compound & space group & system & method & remark & result \\
\hline
surface reaction SiClF* → SiCl* + F* on the Si-terminated PtSi(011) surface (axes b < a < c) & - & - & rev-vdW-DF2 & this method missed its lab check & activation energy from the adsorbed reactant 0.63 eV \\
clean (111) surface of copper & - & Al atom (in C3H11AlN; bonded to 2 H and N, and to 3 Cu of the surface) of reacted AlH3(NMe3) (split into C3H11AlN (on Cu) and H (on Cu)), adsorbate coverage of 1.14 per nm² & PBEsol ΔSCF on r2SCAN+rVV10 geometries & its lab check passed, but had no case like this; its calibration, in a metal, may not carry over; other products may be lower & Al 2p3/2 core-level binding energy (CLBE, Fermi-level reference, aligned to one measured peak) 72.94 eV \\
wurtzite Ga$_{0.75}$Sc$_{0.25}$N alloyed with La at 12.5% of the cation sites & - & 0 GPa, Ga$_{30}$Sc$_{12}$La$_6$N$_{48}$ quasirandom supercell, single configuration & LDA & not checked against measurements & thickness coupling coefficient kt² 12.3 % \\
As-doped 4H-SiC (P6₃mc, 3.0×10²¹ cm⁻³, 6.25% of Si sites substituted) & - & ordered array of neutral impurities on quasi-cubic (k) sites, 4 nearest-neighbor C, pure host's r2SCAN lattice, local symmetry 3m, spin-orbit coupling neglected & HSE06 on r2SCAN geometries & this method missed its lab check; another form is close in energy, and other methods may prefer it & m*$_{opt}$ ∥ c (undoped host, rigid bands, same n) 1.37 m₀; conductivity effective mass perpendicular to c (pristine host, rigid-band model, same electron density) 0.377 m₀ \\
rutile TiO$_2$ with 1 Ti replaced by Si in a supercell of 8 formula units & - & film orientation: (001), biaxial strain: +2%, SG: C2 & r2SCAN+rVV10 & not checked against measurements & strain energy with respect to the stress-free structure 23.0 meV per formula unit; mean in-plane stress σ$_∥$ (tension positive) 5.0 GPa \\
amorphous mixed oxide of indium, gallium and zinc in the atomic proportions 5:1:6 & - & O atom (bonded to 3 In and 1 Zn; 3.61 Å from the defect) at interstitial H (charge -1; as H on metal; nearest metals Zn at 1.7 Å, Zn at 1.7 Å, Zn at 1.8 Å, In at 2.9 Å and Zn at 3.3 Å) & r2SCAN & such values missed their lab check; a learned potential made the glass; usually not the lowest form at this charge; includes a lasting rearrangement of the glass & ¹⁷O C_Q 1.98 MHz; electric field gradient asymmetry parameter 0.39 \\
oxygen vacancy (V_O) in amorphous indium gallium zinc oxide with In:Ga:Zn = 1:2:1 & - & average over sites & HISS + transition-state theory with r2SCAN prefactors & a learned potential made the glass; not checked against measurements; in r2SCAN it would probably ionise first at most sites; a larger cell would probably lower r2SCAN's barrier at some sites & log10 of the vacancy hop rate (s⁻¹), lowest-barrier hop, charge state 0, 100 °C -14.3; log10 of the vacancy hop rate (s⁻¹), lowest-barrier hop, charge state 0, 250 °C -6.2; log10 of the vacancy hop rate (s⁻¹), lowest-barrier hop, charge state 0, 400 °C -1.7 \\
tungsten disilicide & I4/mmm & suspended 0.8 nm diameter [100]-oriented nanowire, 12-atom W$_4$Si$_8$ repeat unit & PBEsol on rescaled r2SCAN geometries & - & Fermi-level DOS per atom 0.641 states/(eV atom) \\
low-density amorphous InGaZnO$_4$ (5.24 g/cm³) & - & O atom (neighbours Zn at 2.04 Å (which has 4 O), In at 2.08 Å (5 O), In at 2.14 Å (5 O), In at 2.16 Å (6 O)), defect-free, melt-quenched sample 4, broadened by 1 eV, energy scale aligned to the experimental peak of ZnO & r2SCAN with half a core hole & such values missed their lab check; a learned potential made the glass & photon energy at which the O K-edge absorption cross section first reaches 0.25 Mb 531.54 eV; center of mass of the O K-edge XAS spectrum between 528 and 548 eV 538.75 eV; oxygen K-edge absorption peak energy (1st of 2 peaks) 533.6 eV; energy of the 2nd of 2 maxima in the oxygen K-edge X-ray absorption spectrum 539.6 eV \\
clean (111) surface of iridium & - & surface Ir atom (bonded to 9 Ir, and to Br of the adsorbate; level with the adsorbate-free surface's top heavy atom; one of 6 alike) beside reacted Br2 (split into 2 × Br (on Ir)), adsorbate coverage of 0.98 per nm² & r2SCAN on r2SCAN+rVV10 geometries & other products may be lower & ground-state Bader charge of Ir 0.01 e; Bader charge of Ir with the core hole (hole charge included) -0.15 e; range (max − min) of Ir 4f7/2 shifts over like atoms in the initial-state approximation 0.10 eV \\
tetragonal polymorph of Hf$_{0.5}$Zr$_{0.5}$O$_2$ (P42/nmc) with 6.25% of its cation sites taken by Y and 6.25% by Ta & - & 0 GPa, Hf$_{14}$Zr$_{14}$Y$_2$Ta$_2$O$_{64}$ quasirandom supercell, single configuration & HSE06 on r2SCAN+rVV10 geometries & not checked against measurements & theoretical energy band gap (counting any defect levels) 5.5 eV \\
Si$_2$H$_6$ adsorbed on F-terminated Si(100)-(2×1) with one F per dimer atom & - & coverage 0.85 per nm², reacted: split into SiH4 (unbound) and SiH2F (with F from the surface, on Si), 1 Si-Si and 1 Si-H bonds opened and 1 Si-H bond formed & rev-vdW-DF2//r2SCAN+rVV10 & not checked against measurements; other products may be lower & E$_{ads}$ for reactive adsorption from the gas phase (negative if exothermic) -0.74 eV \\
4-layer stack of MoSi2N4 in AbBcBbA BcCaCcB CaAbAaC AbBcBbA stacking & - & site order: bottom to top, uppercase = anion & rev-vdW-DF2 with spin-orbit coupling & not checked against measurements & theoretical energy band gap 1.3 eV \\
one N atom replacing one O atom in amorphous In-Zn oxide (In:Zn atomic ratio 2:1) & - & on the site of a host O formerly bound to In (2.10 Å), In (2.18 Å), In (2.26 Å) and In (2.26 Å) & DD-PBE0 & a learned potential made the glass; not checked against measurements, and a related check on crystals missed; a single hole may be bound too weakly; one site in one model & donor ionization energy (+/0) 0.04 eV; (0/-) defect level below the bottom of the conduction band 0.69 eV; (+/0) defect level above the top of the valence band 2.48 eV; acceptor ionization energy (0/-) 1.83 eV \\
baddeleyite (zirconia) & - & Mo substitutional on Zr (Mo$_{\mathrm{Zr}}$), M$_{tot}$ = 2 μ_B at q = 0, M$_{tot}$ = 3 μ_B at q = -1 & HSE06 & the host also self-traps holes; such energies were too low in their lab check & vertical luminescence energy for valence-band hole capture, initial defect charge -1 2.62 eV; vertical hole photoionization energy of the defect in charge state 0 5.28 eV \\
polar orthorhombic ZrO$_2$ (space group 29) with cation-site Sr at 3.12% and compensating O vacancies on 1.56% of the O sublattice & - & -3% biaxial strain relative to the polar phase's (111) plane, lowest-energy orientation for this phase, one Zr$_{31}$SrO$_{63}$ SQS cell & r2SCAN & not checked against measurements & min(a$_{pc}$, b$_{pc}$, c$_{pc}$) 5.040 Å; intermediate pseudocubic lattice constant 5.064 Å; longest pseudocubic lattice parameter 5.230 Å \\
amorphous In-Zn oxide (In:Zn = 1:1) & - & Zn atom (neighbours O at 1.93, 1.99 and 1.99 Å; nearest metal Zn at 2.83 Å; 1.96 Å from the defect) at an O vacancy (charge +1; the missing O was bonded to 1 In and 2 Zn; nearest metals Zn at 1.7 Å, Zn at 2.0 Å, In at 2.4 Å, In at 3.4 Å and Zn at 3.6 Å) & r2SCAN & not checked against measurements; a learned potential made the glass; the structure isn't a minimum in HSE06; it may ionize in a larger cell; the isotropic part lacks core polarization; this form is never the stable one in HSE06 & isotropic HFCC of ⁶⁷Zn 175 MHz; smallest-magnitude ⁶⁷Zn A-tensor principal component 165 MHz; ⁶⁷Zn hyperfine principal value (intermediate in magnitude) 168 MHz; largest-magnitude ⁶⁷Zn A-tensor principal component 192 MHz \\
O vacancy near the amorphous SiO$_2$/amorphous InGaZnO$_4$ interface & - & mixed Ga/Zn coordination (1 Ga, 2 Zn), 2.2 Å inside a-InGaZnO$_4$ from interface 2 & TASK & one site in one model; the glass itself may hold the carrier; the defect moves or rebonds away from this site; not converged with the cell's size; an unsure charge correction; a lower structure may be missing; the same calculation in HSE06 missed its lab check & thermodynamic transition level ε(+2/0) relative to the valence band maximum of amorphous InGaZnO$_4$ 2.05 eV \\
clean RuAl(110) surface & - & N atom (bonded to 2 H, and to 2 Ru of the surface) of intact adsorbed NH2, adsorbate coverage of 1.00 per nm² & PBEsol ΔSCF on r2SCAN+rVV10 geometries & its lab check passed, but had no case like this & N 1s core-level binding energy (CLBE, Fermi-level reference, aligned to one measured peak) 398.52 eV \\
Al_Hf–V_O pair at the 180° domain wall lying in the (010) plane of the polar o-phase (Pca2₁) of Hf$_{0.5}$Zr$_{0.5}$O$_2$ & - & opposite sign of tetragonal distortion in the two domains, no polar-layer offset, local Pbca structure, cations layered along [001], defect of charge +1 at fractional coordinates (0, 0, 0) and (-0.25, -0.25, 0.25) of the paraelectric parent, 3-coordinated oxygen site, wall area 53 Å² per defect, oxygen crosses the cation plane as the wall moves & r2SCAN+rVV10 & not checked against measurements; uncorrected for its images' field, which can attract the wall & barrier to the wall stepping through the defect in the more favorable direction 0.469 eV; domain-wall step barrier through the defect, harder direction 0.474 eV; largest overall uphill energy for the domain wall to get past the defect, easier of the two directions 1.007 eV; ΔE$_{barrier}$ for the DW to pass the defect, overall, harder direction 1.042 eV \\
a-In-Ga-O (cation ratio In:Ga = 1:1) & - & O atom (bonded to 2 In and 2 Ga; 3.16 Å from the defect) at interstitial H (charge -1; as a hydroxyl; nearest metals Ga at 2.5 Å, In at 2.6 Å, Ga at 2.8 Å, In at 3.2 Å and In at 3.3 Å) & LAK on r2SCAN geometries & such values missed their lab check; a learned potential made the glass; metals trap two of the electrons, and in HSE06 such forms are almost never as stable as charge +1 & ¹⁷O C_Q 3.15 MHz \\
the reaction SiBr3* → SiBr2* + Br* on Si-terminated NbSi2(10-12) & - & - & optB88-vdW//rev-vdW-DF2 & not checked against measurements & ΔE$_{rxn}$ (species adsorbed separately) -0.35 eV \\
2-cation-layer free-standing (0001) slab of hexagonal wurtzite ZnO (P63mc) & - & 2×2 surface unit cell (36 Å²) with 2 each of OH⁻ and H⁺ adsorbed on the positive and negative sides, respectively & r2SCAN+rVV10 & not checked against measurements; sensitive to the arrangement of H; the k-mesh can miss a band edge & E$_{vac}$ − E$_{CBM}$(bulk) at the positive polar face 3.07 eV; electron affinity of the P− face measured from the bulk E$_C$ 4.05 eV \\
interstitial O in the Ru(0001) subsurface & - & least strongly bound atom of the O adlayer (5.2 nm⁻², 3 per cell), lowest-energy site at a depth of 2.15 to 4.3 Å, other adatoms remaining on the surface & rev-vdW-DF2 & - & largest shift in a host atom's position caused by all oxygen atoms in the cell 0.45 Å; total strain energy of the substrate in the simulation cell, arising from all its O atoms 2.47 eV \\
amorphous mixed oxide of indium, gallium and zinc in the atomic proportions 1:3:2 & - & In atom (bonded to 5 O; 3.42 Å from the defect) at an O vacancy (charge 0; the missing O was bonded to 1 In, 1 Ga and 1 Zn; nearest metals Ga at 1.4 Å, Zn at 1.6 Å, In at 2.4 Å, Ga at 3.1 Å and In at 3.4 Å) & r2SCAN & not checked against measurements; a learned potential made the glass; with the core hole its sign may differ & initial-state In 1s core-level shift (CLS) from the mean In binding energy in the defect-free film 0.26 eV; initial-state indium 1s core-electron binding energy minus that of the same atom without the defect -0.04 eV \\
a-Ga-Zn-O (cation ratio Ga:Zn = 5:1) & - & O atom (bonded to 3 Ga; 3.90 Å from the defect) at an O vacancy holding two H (charge +2; as one H on metal and a hydroxyl; the missing O was bonded to 3 Ga; nearest metals Ga at 1.8 Å, Ga at 1.9 Å, Ga at 2.2 Å, Ga at 3.4 Å and Ga at 3.7 Å) & LAK on r2SCAN geometries & such values missed their lab check; a learned potential made the glass & ¹⁷O C_Q 4.22 MHz \\
cubic zinc-blende Al$_{0.67}$Sc$_{0.33}$N with Ti substituted on 6.25% of the cation sites and 2.08% of the cation sites left vacant for charge compensation & - & 0 GPa, Al$_{28}$Sc$_{16}$Ti$_3$N$_{48}$ quasirandom supercell, single configuration & r2SCAN+rVV10 & not checked against measurements & energy referenced to the wurtzite polymorph 124.8 meV per formula unit \\
one platinum atom incorporated in delta-phase Ni$_2$Si at the silicon lattice site 0.6 Å below the (100) surface terminated by nickel & - & axes chosen so that b < a < c & RPBE on rescaled rev-vdW-DF2 geometries & the same calculation in rev-vdW-DF2 missed its lab check on pure metals; the clean slab may be magnetic & formation energy of substitutional Pt on the Si site (referenced to the elemental solids) 1.76 eV \\
perovskite-phase SrTiO$_3$ with Zr occupying 1 of the Ti sites in 4 formula units & - & (001) film, 0% epitaxial strain, P1 structure, pseudocubic cell with a ≤ b & r2SCAN+rVV10 & not checked against measurements; for one orientation of the dopants; the cell is polar, so this may be a frozen ferroelectric's response; omits the quantum motion that keeps real SrTiO3 non-polar; includes local shifts around the defects & P$_{ionic}$ from formal oxidation states 13.9 μC/cm² \\
BaSnO$_3$ perovskite & - & pseudomorphic (111) layer, equibiaxial strain 0%, crystal symmetry R$\bar{3}$c, pseudocubic axis convention a ≤ b ≤ c & LDA & not checked against measurements; its symmetry isn't settled & cell length a 4.085 Å; b lattice parameter 4.085 Å; unit-cell dimension c 4.085 Å; volume per formula unit 68.15 Å³; average M–X–M angle between connected octahedra 176.1 deg \\
aqueous [FeCl(H2O)5]²⁺ & - & octahedral, sextet & ωB97M-V/SMD//B3LYP-D4 with 12 explicit outer waters & - & total IAO charge of the explicit outer hydration shell 0.83 e \\
a-Si$_3$N$_4$ & - & one He atom, most favorable site in one cell, center to nearest glass atom 2.38 Å before insertion, shortest contact after insertion 2.43 Å for He–N & rev-vdW-DF2 on r2SCAN+rVV10 geometries & not checked against measurements; a learned potential made the glass & solution energy (relative to the free gas, negative if bound) 0.32 eV \\